rVV10 run on B19 WIr (remark: without LO-TO splitting) finished: top zone-centre optical mode = 178 1/cm
r2SCAN+D3(BJ) run on tetragonal Cs2GeF2Cl4 [No. 139], pressure: 2 GPa (remark: without LO-TO splitting) finished: top zone-centre optical mode = 574 1/cm
DFT (LDA) run on cubic CuGaGe [No. 216] (remark: without LO-TO splitting) finished: top zone-centre optical mode = 197 1/cm
DFT-r2SCAN run on rhombohedral Ba2LaTaO6 [No. 148], +2.4% uniaxial strain parallel to [1-100] (remark: without LO-TO splitting) finished: top zone-centre optical mode = 775 1/cm
DFT-r2SCAN run on FeGa2Te4 [P-42m], -3.6% uniaxial strain along [001], other dimensions held (remark: not the ground state; without LO-TO splitting) finished: top zone-centre optical mode = 231 1/cm
DFT-r2SCAN run on MgNiPd2 [P4/mmm] (remark: without LO-TO splitting) finished: top zone-centre optical mode = 302 1/cm
DFT-PBEsol run on trigonal InGa5Sb6 [No. 157] (remark: without LO-TO splitting) finished: top zone-centre optical mode = 220 1/cm
DFT-PBEsol run on orthorhombic Al3PAs2 [No. 44], pressure: 2 GPa (remark: without LO-TO splitting) finished: top zone-centre optical mode = 431 1/cm
DFT-PBEsol run on cubic Na3TeF [No. 221], +2.4% uniaxial strain parallel to [111] (remark: without LO-TO splitting) finished: top zone-centre optical mode = 230 1/cm
DFT-PBEsol run on orthorhombic GeSi3O8 [No. 47] (remark: without LO-TO splitting) finished: top zone-centre optical mode = 912 1/cm
DFT-PBEsol run on orthorhombic KYLuF7 [No. 38] (remark: without LO-TO splitting) finished: top zone-centre optical mode = 515 1/cm
DFT-HSE06 run on Ba2SrMg [F-43m] (remark: without LO-TO splitting) finished: top zone-centre optical mode = 105 1/cm
PET-MAD-S 1.6 (machine-learned potential) run on trigonal Al2In3Ga3N8 [No. 156] (remark: without LO-TO splitting) finished: top zone-centre optical mode = 783 1/cm
PET-MAD-S 1.6 (machine-learned potential) run on tetragonal Mg2YZn3 [No. 123] (remark: without LO-TO splitting) finished: top zone-centre optical mode = 255 1/cm
MACE-MPA-0 (machine-learned potential) run on monoclinic Tl2LiAgThO4 [No. 8] (remark: without LO-TO splitting) finished: top zone-centre optical mode = 722 1/cm
DFT-HSE06 run on cubic HfAu3S4 [No. 215] (remark: without LO-TO splitting) finished: top zone-centre optical mode = 357 1/cm